At the HSE06 level, Sc5Nb2O12 (space group C2/m) shows a theoretical band gap Eg of 0.00 eV.